Tl2Te3O7 (P-1) (300 K) was studied in r²SCAN, where its median vg (heat carriers, highest-κ direction) equals 0.83 km/s and its median phonon scattering time for heat-carrying modes in the direction of best heat conduction equals 1.1 ps.
In5S5Br (Pmn2_1) (300 K) was studied in r²SCAN, where its median vg (heat carriers, highest-κ direction) equals 1.0 km/s and its median phonon scattering time for heat-carrying modes in the direction of best heat conduction equals 2.0 ps.
PSe (P2_1/c) (300 K) was studied in r2SCAN+rVV10, where its median vg (heat carriers, highest-κ direction) equals 1.2 km/s and its median phonon scattering time for heat-carrying modes in the direction of best heat conduction equals 7.1 ps.
AlPSe4 (P-42c) (300 K) was studied in r2SCAN+rVV10, where its v_median of heat carriers along the axis of smallest κ equals 1.3 km/s and its median τph (heat carriers, lowest-κ direction) equals 15 ps.
InCrCl6 (C2) (300 K) was studied in r2SCAN+U+rVV10, where its v_median of heat carriers along the axis of smallest κ equals 1.3 km/s and its median τph (heat carriers, lowest-κ direction) equals 19 ps.
LaOBr (P4/nmm) (300 K) was studied in r²SCAN, where its median vg (heat carriers, highest-κ direction) equals 2.0 km/s and its median phonon scattering time for heat-carrying modes in the direction of best heat conduction equals 8.2 ps.
MnInMoF6 (P-31c) (at 300 K) was studied in r2SCAN+U, where its v_median of heat carriers along the axis of smallest κ equals 1.0 km/s and its median τph (heat carriers, lowest-κ direction) equals 2.3 ps.
MnGaSe3 (Cmc2_1) (300 K) was studied in r2SCAN+rVV10, where its median vg (heat carriers, highest-κ direction) equals 1.5 km/s and its median phonon scattering time for heat-carrying modes in the direction of best heat conduction equals 11 ps.
Bi2NiO6 (Pnnm) (600 K) was studied in r2SCAN+U, where its v_median of heat carriers along the axis of smallest κ equals 1.8 km/s and its median τph (heat carriers, lowest-κ direction) equals 14 ps.
Li2ZrN2 (P-3m1) (300 K) was studied in r²SCAN, where its v_median of heat carriers along the axis of smallest κ equals 3.2 km/s and its median τph (heat carriers, lowest-κ direction) equals 11 ps.
ordered InSe0.75S0.25 (P6_3mc) (300 K) was studied in r2SCAN+rVV10, where its median vg (heat carriers, highest-κ direction) equals 1.3 km/s and its median phonon scattering time for heat-carrying modes in the direction of best heat conduction equals 38 ps.
BaMn(PO4)2 (C2/m) (300 K) was studied in r2SCAN+U, where its v_median of heat carriers along the axis of smallest κ equals 2.3 km/s and its median τph (heat carriers, lowest-κ direction) equals 8.2 ps.
SrMgAsF (P4/nmm) (600 K) was studied in r²SCAN, where its v_median of heat carriers along the axis of smallest κ equals 2.1 km/s and its median τph (heat carriers, lowest-κ direction) equals 14 ps.
SrMn2P2 (I4/mmm) (at 600 K) was studied in r²SCAN, where its v_median of heat carriers along the axis of smallest κ equals 1.9 km/s and its median τph (heat carriers, lowest-κ direction) equals 5.0 ps.
Ca3In2P4 (Pnnm) (300 K) was studied in r²SCAN, where its median vg (heat carriers, highest-κ direction) equals 2.5 km/s and its median phonon scattering time for heat-carrying modes in the direction of best heat conduction equals 8.0 ps.
AlSiAsS (P3m1) (at 300 K) was studied in r2SCAN+rVV10, where its median vg (heat carriers, highest-κ direction) equals 2.8 km/s and its median phonon scattering time for heat-carrying modes in the direction of best heat conduction equals 45 ps.
Within r²SCAN, BaTa2O6 (C2/m) (600 K) is found to have a median vg (heat carriers, highest-κ direction) of 2.1 km/s and a median phonon scattering time for heat-carrying modes in the direction of best heat conduction of 1.8 ps.
Within r²SCAN, CdGa4As4Se (R3m) (300 K) is found to have a v_median of heat carriers along the axis of smallest κ of 2.1 km/s and a median τph (heat carriers, lowest-κ direction) of 77 ps.
Within r²SCAN, CaSnIrO6 (P-31c) (at 300 K) is found to have a median vg (heat carriers, highest-κ direction) of 2.2 km/s and a median phonon scattering time for heat-carrying modes in the direction of best heat conduction of 13 ps.
MnP2O8 (C2/c) (300 K) was studied in r2SCAN+U, where its v_median of heat carriers along the axis of smallest κ equals 2.6 km/s and its median τph (heat carriers, lowest-κ direction) equals 14 ps.
Y2IrO6 (P2_1/c) (300 K) was studied in r²SCAN, where its v_median of heat carriers along the axis of smallest κ equals 1.4 km/s and its median τph (heat carriers, lowest-κ direction) equals 9.5 ps.
Within r2SCAN+U, CaFeGaO4 (Cmcm) (at 300 K) is found to have a median vg (heat carriers, highest-κ direction) of 3.3 km/s and a median phonon scattering time for heat-carrying modes in the direction of best heat conduction of 8.8 ps.
Within r2SCAN+rVV10, GeSeS (Pmm2) (300 K) is found to have a median vg (heat carriers, highest-κ direction) of 3.8 km/s and a median phonon scattering time for heat-carrying modes in the direction of best heat conduction of 11 ps.
BiSiTe3 (R-3) (600 K) was studied in r2SCAN+rVV10, where its v_median of heat carriers along the axis of smallest κ equals 0.85 km/s and its median τph (heat carriers, lowest-κ direction) equals 28 ps.
Within r2SCAN+rVV10, In6Se7 (P2_1/m) (300 K) is found to have a median vg (heat carriers, highest-κ direction) of 0.96 km/s and a median phonon scattering time for heat-carrying modes in the direction of best heat conduction of 2.7 ps.
Within r²SCAN, BaSiN2 (Cmce) (300 K) is found to have a v_median of heat carriers along the axis of smallest κ of 1.8 km/s and a median τph (heat carriers, lowest-κ direction) of 24 ps.
BiSbTe (Pnma) (300 K) was studied in r2SCAN+rVV10, where its v_median of heat carriers along the axis of smallest κ equals 0.84 km/s and its median τph (heat carriers, lowest-κ direction) equals 26 ps.
Within r2SCAN+rVV10, CrSnSe3 (P2_1/m) (600 K) is found to have a v_median of heat carriers along the axis of smallest κ of 1.4 km/s and a median τph (heat carriers, lowest-κ direction) of 54 ps.
Within r2SCAN+rVV10, MoSeS (P-6m2) (300 K) is found to have a v_median of heat carriers along the axis of smallest κ of 1.5 km/s and a median τph (heat carriers, lowest-κ direction) of 96 ps.
ZnAs2O4 (P21/c) (at 300 K) was studied in r2SCAN+rVV10, where its median vg (heat carriers, highest-κ direction) equals 1.6 km/s and its median phonon scattering time for heat-carrying modes in the direction of best heat conduction equals 12 ps.
Within r2SCAN+rVV10, Sr2CuO2I2 (I4/mmm) (at 300 K) is found to have a v_median of heat carriers along the axis of smallest κ of 1.4 km/s and a median τph (heat carriers, lowest-κ direction) of 56 ps.
CuTiO3 (P-1) (600 K) was studied in r²SCAN, where its median vg (heat carriers, highest-κ direction) equals 2.9 km/s and its median phonon scattering time for heat-carrying modes in the direction of best heat conduction equals 5.0 ps.